Calculated properties

Within r²SCAN, intermetallic La3Ir2In3 in No. 189 is found to have an elastic stiffness C11 of 100 GPa, an elastic stiffness C12 of 66.2 GPa, an elastic stiffness C13 of 62.5 GPa, an elastic stiffness C33 of 98.1 GPa and an elastic stiffness C44 of 36.3 GPa. Fr2NaRh3F12 (francium sodium rhodium fluoride) in No. 166 was studied in r²SCAN, where its electron effective mass in the ab plane equals 3.1 m_0. Zr2PdSb3 (zirconium palladium antimonide) in No. 115 was studied in r²SCAN, where its resistivity–mean free path product along the worst axis equals 75.7 ×10⁻¹⁶ Ω m². Within r2SCAN+rVV10 shifted to the HSE06 gap, K(NH3)2I in C2/c is found to have a direct-transition absorption onset at α = 1 × 10⁴ cm⁻¹ of 4.88 eV, a calculated absorption onset relative to the band gap of 0.07 eV, a direct-transition absorption onset at α = 10 × 10⁴ cm⁻¹ of 5.62 eV, a direct-transition absorption coefficient α(589 nm) of 0.00 per μm and a theoretical maximum power conversion efficiency of a 0.5 μm thick solar cell from direct absorption of 0.0 %. AgCrUS4 (silver chromium uranium sulfide) in No. 74 was studied in r²SCAN, where its N(EF) with SOC equals 0.09 per eV per atom. Gd3Si2S8Br in No. 15 was studied in r²SCAN, where its me* (DOS) equals 36 m_0, its effective density of states in the conduction band at 300 K equals 5.4e+21 cm⁻³, its energy separation to the next conduction band of the same spin equals 0.00 eV, its mh* equals 2.2 m_0, its m*_DOS,h equals 4.2 m_0 and its hole effective density of states (Nv) at 300 K equals 2.1e+20 cm⁻³. Within r2SCAN+U, NbCrCaSrO6 in No. 7 is found to have an elastic stiffness C11 of 302 GPa, an elastic stiffness C12 of 124 GPa, an elastic stiffness C13 of 115 GPa, an elastic stiffness C22 of 299 GPa, an elastic stiffness C23 of 103 GPa and an elastic stiffness C33 of 323 GPa. Ag3MnP2O8 in No. 2 was studied in r2SCAN+U, where its elastic stiffness C24 equals 5.0 GPa, its elastic stiffness C25 equals 4.3 GPa, its elastic stiffness C26 equals 4.6 GPa, its elastic stiffness C34 equals 4.5 GPa, its elastic stiffness C35 equals 4.9 GPa and its elastic stiffness C36 equals 10.4 GPa. BaInTe2 (barium indium telluride) in No. 14 was studied in r2SCAN+rVV10, where its density of states at the Fermi level equals 0.11 per eV per atom. The 193Ir Mössbauer spectrum of Sr2IrGa6 in P-3m1 was studied in r²SCAN, where its iridium isomer shift referenced to metallic iridium equals -0.07 mm/s. LuSb2O4Cl in No. 123 was studied in r²SCAN, where its incompressibility equals 87 GPa. Within r²SCAN, Sc4RhAl3 in P4/mmm is found to have a reflectance at a wavelength of 450 nm of 49 %, a reflectance at a wavelength of 550 nm of 58 %, a reflectance at a wavelength of 633 nm of 60 % and a reflectance at a wavelength of 650 nm of 60 %. Within r²SCAN, intermetallic ScRhGa2 in No. 63 is found to have a n(Sc 3d) per atom summed over filled states of 1.7, a centroid of the occupied Sc 3d PDOS (EF = 0) of -2.05 eV, a n(Rh 4d) per atom summed over filled states of 8.4, a centroid of the occupied Rh 4d PDOS (EF = 0) of -2.67 eV, a n(Ga 4s) per atom summed over filled states of 1.1 and a centroid of the occupied Ga 4s PDOS (EF = 0) of -6.91 eV. intermetallic Y2Sc in No. 160 was studied in r²SCAN, where its total magnetic moment per atom equals 0.0 μ_B/atom. Within r²SCAN, TaCoB2 in Pnma is found to have an interband ε2 at 3 eV of 16 and an interband ε2 at 5 eV of 11. ZnGaAlSe4 in I-4 was studied in r²SCAN, where its r2SCAN band gap without spin-orbit coupling equals 2.06 eV.